Computed values

TiN(100) (bare) vs. a-Si3N4 (NH2: 4.3 nm⁻², NH: 4.3 nm⁻²), initial uptake of (2,4-dimethylpentadienyl)(ethylcyclopentadienyl)ruthenium after the inhibitor butanethiol (100 Pa; a full layer wherever it stays), P_prec = 10 Pa / transition-state theory on rev-vdW-DF2//r²SCAN+rVV10 (no better than guessing on published processes) (remark: this method missed its lab check on sticking probabilities; first steps on ideal surfaces, not a film's selectivity; one patch of a glass that a learned potential made; the slab has a lower form; this approach missed its lab check on selectivity; uptake on Si3N4 may be too low; uptake on TiN(100) is rough) / log₁₀ of the uptake selectivity ratio, TiN(100) over Si3N4, at 250 °C: -64.4 / log₁₀ of the uptake selectivity ratio, TiN(100) over Si3N4, at 350 °C: -55.1